Simulation summary

compound	system	theory	remark	result
Al:ZrO2 (polar Pca2_1, 12.5% cation substitution, dopants clustered on adjacent sites, compensating vacancies on 3.12% of O sites)	relaxed lattice, Zr28Al4O62 simulation cell	r2SCAN+rVV10	-	cell volume per cation 33.15 Å^3; average anion off-centring along the polar direction, relative to the fluorite sites 0.222 Å
Mg-doped wurtzite ZnS with Mg on 16.7% of cation sites	zero external stress, random alloy modelled by one Zn40Mg8S48 SQS	r2SCAN+rVV10	-	cell volume per cation 39.75 Å^3; c/a axial ratio 1.637; u_avg (wurtzite internal parameter) 0.3748
Ce-doped antipolar orthorhombic Pbca ZrO2 with 12.5% of the cation sites occupied by Ce	in-plane cell vectors of the polar phase's (001) plane scaled by 0% biaxial strain, own orientation of lowest energy, one special quasi-random Zr28Ce4O64 cell	r2SCAN+rVV10	-	cell volume per cation 34.54 Å^3; mean biaxial stress (tension positive) -0.5 GPa
charge-compensated Ca-doped tetragonal ZrO2 (P42/nmc) with Ca on 6.25% of cation sites and vacancies on 3.12% of O sites	in-plane cell vectors of the polar phase's (001) plane scaled by 0% biaxial strain, own orientation of lowest energy, one special quasi-random Zr30Ca2O62 cell	r2SCAN+rVV10	the tetragonal cell is distorted, and is tetragonal only on average	cell volume per cation 34.13 Å^3; mean biaxial stress (tension positive) 2.9 GPa
wurtzite Al0.75Sc0.25N with Zr on 6.25% of the cation sites and compensating vacancies on 2.08% of the cation sites	(0001) film at -2% biaxial strain, one quasi-random Al32Sc12Zr3N48 cell, lowest unconstrained path found for polarization reversal in 48 formula units	r2SCAN+rVV10	-	saddle-point volume per cation site 22.71 Å^3; c/a ratio at the transition state 1.585; computed electronic band gap (at the transition state) 2.50 eV
Pca2₁ Hf0.5Zr0.5O2 with Ga on 6.25% and P on 6.25% of the cation sites	zero external stress, random alloy modelled by one Hf14Zr14Ga2P2O64 SQS	r2SCAN+rVV10	-	cell volume per cation 33.54 Å^3; average anion off-centring along the polar direction, relative to the fluorite sites 0.203 Å
Tm-doped polar orthorhombic Hf0.5Zr0.5O2 (Pca2₁) with Tm on 12.5% of cation sites and charge-compensating vacancies on 3.12% of O sites	zero stress, single Hf14Zr14Tm4O62 SQS, homogeneous polarization switching via Pbcm, O ions crossing the cation planes	r2SCAN+rVV10	4f levels left out	saddle-point volume per cation site 33.60 Å^3; computed electronic band gap (at the transition state) 3.71 eV
Pca2₁ HfO2 with Ca on 3.12% and Mo on 3.12% of the cation sites	unstressed, one Hf30CaMoO64 SQS, +P to −P along the lowest unconstrained path located, 32 f.u. switched	r2SCAN+rVV10	-	saddle-point volume per cation site 33.40 Å^3; computed electronic band gap (at the transition state) 2.62 eV